When the reaction O-H* + Ru(chd)(CO)3 → O-Ru(CO)3(chd·H)* (Ru(chd)(CO)3 = tricarbonyl(1,3-cyclohexadiene)ruthenium) at a full inhibitor layer of trimethoxy(propyl)silane (bound by Si(nPr)(OMe)3 + H* → SiC5H13O2* + CH4O; 2.8 per nm²), less one molecule per cell, on amorphous SiO2 surface with an OH density of 4.1 nm⁻² (supercell area 1.45 nm², p_gas = 10 Pa) is calculated with transition-state theory on optB88-vdW//r²SCAN+rVV10 (remark: not checked against measurements; one patch of a glass that a learned potential made; the product can fall back, so it assumes a further step that takes 1 s; the slab has a lower form; with estimated vibrations), the log10 of the net rate per site in s⁻¹, ignoring competing reactions (150 °C) is -20.5, the log10 of the net rate per site in s⁻¹, ignoring competing reactions (250 °C) is -19.5 and the log10 of the net rate per site in s⁻¹, ignoring competing reactions (350 °C) is -18.9.

When the reaction RuO4 → RuO4* (in which the surface's Si-N bond parts) at a full inhibitor layer of acetylacetone (enol) (bound by Hacac + NH2* → C5H7O2* + NH3; 3.4 per nm²) on amorphous Si3N4 with 4.3 NH2 and 4.3 NH per nm² (1.16 nm² cell, gas at 10 Pa) is calculated with transition-state theory on HSE06-D3(BJ)//r²SCAN+rVV10 (remark: not checked against measurements; from a constrained structure, not a true saddle; its edge-sharing tetrahedra may be unusually reactive; one patch of a glass that a learned potential made; the final products' energy is unknown; the slab has a lower form; with estimated vibrations), the log10 of the net rate per site in s⁻¹, ignoring competing reactions (150 °C) is -24.2, the log10 of the net rate per site in s⁻¹, ignoring competing reactions (250 °C) is -19.4 and the log10 of the net rate per site in s⁻¹, ignoring competing reactions (350 °C) is -16.1.

When the reaction Ru(tmm)(CO)3 → Ru(tmm)(CO)2* + CO (Ru(tmm)(CO)3 = tricarbonyl(trimethylenemethane)ruthenium) at a full inhibitor layer of bis(dimethylamino)dimethylsilane (bound by SiMe2(NMe2)2 + H* → SiC4H12N* + C2H7N; 1.7 per nm²), less one molecule per cell, on amorphous HfO2 with 6.7 OH per nm² (1.19 nm² cell, gas at 10 Pa) is calculated with transition-state theory on r²SCAN+rVV10 (remark: not checked against measurements; a spectator ligand has slipped on or left its metal; one patch of a glass that a learned potential made; with estimated vibrations), the log10 of the net rate per site in s⁻¹, ignoring competing reactions (150 °C) is -10.2, the log10 of the net rate per site in s⁻¹, ignoring competing reactions (250 °C) is -8.2 and the log10 of the net rate per site in s⁻¹, ignoring competing reactions (350 °C) is -6.9.

We ran transition-state theory on rev-vdW-DF2//r²SCAN+rVV10 on the reaction Ru(cymene)(chd) → C16H21Ru* + H* (by C-H scission; Ru(cymene)(chd) = (1,3-cyclohexadiene)(p-cymene)ruthenium) at a full inhibitor layer of acetic acid (bound by AcOH → C2H3O2* + ½ H2; 7.6 per nm²) on bare Ru(0001) (1.57 nm² cell, gas at 10 Pa) (remark: not checked against measurements; from a constrained structure, not a true saddle; the final products' energy is unknown; the inhibitors move aside, over an unknown barrier; with estimated vibrations) and found that its log10 of the net rate per site in s⁻¹, ignoring competing reactions (150 °C) is -52.0, its log10 of the net rate per site in s⁻¹, ignoring competing reactions (250 °C) is -42.6 and its log10 of the net rate per site in s⁻¹, ignoring competing reactions (350 °C) is -36.2.

When the reaction Mo(CO)6 → Mo(CO)5* + CO at a full inhibitor layer of pivalic acid (bound by tBuCOOH + OH* → C5H9O2* + H2O; 3.6 per nm²) on amorphous Al2O3 surface with an OH density of 7.2 nm⁻² (supercell area 1.11 nm², p_gas = 10 Pa) is calculated with transition-state theory on r²SCAN+rVV10 (remark: not checked against measurements; from a constrained structure, not a true saddle; one patch of a glass that a learned potential made; the final products' energy is unknown; the slab has a lower form; with estimated vibrations), the log10 of the net rate per site in s⁻¹, ignoring competing reactions (150 °C) is -65.8, the log10 of the net rate per site in s⁻¹, ignoring competing reactions (250 °C) is -53.3 and the log10 of the net rate per site in s⁻¹, ignoring competing reactions (350 °C) is -44.7.

We ran transition-state theory on rev-vdW-DF2//r²SCAN+rVV10 on the reaction Mo(CO)6 → Mo(CO)5* + CO* at a full inhibitor layer of N,N-dimethylaniline (bound by PhNMe2 → C8H10N* + ½ H2; 2.0 per nm²), less one molecule per cell, on clean (110) facet of W (supercell area 1.48 nm², p_gas = 10 Pa) (remark: not checked against measurements; from a constrained structure, not a true saddle; other bonds change too; the product can fall back, so it assumes a further step that takes 1 s; with estimated vibrations) and found that its log10 of the net rate per site in s⁻¹, ignoring competing reactions (150 °C) is 0.8, its log10 of the net rate per site in s⁻¹, ignoring competing reactions (250 °C) is 0.7 and its log10 of the net rate per site in s⁻¹, ignoring competing reactions (350 °C) is 0.6.

When the reaction Si2Cl6 → Si2Cl5* + Cl* at a full inhibitor layer of butanethiol (bound by BuSH → C4H9S* + ½ H2; 6.1 per nm²) on clean (111) facet of Cu (supercell area 1.48 nm², p_gas = 10 Pa) is calculated with transition-state theory on rev-vdW-DF2//r²SCAN+rVV10 (remark: not checked against measurements; a surface atom is drawn up, over an unknown barrier; from a constrained structure, not a true saddle; its electronic state is in doubt; the final products' energy is unknown; with estimated vibrations), the log10 of the net rate per site in s⁻¹, ignoring competing reactions (250 °C) is -46.8, the log10 of the net rate per site in s⁻¹, ignoring competing reactions (400 °C) is -36.4 and the log10 of the net rate per site in s⁻¹, ignoring competing reactions (550 °C) is -29.7.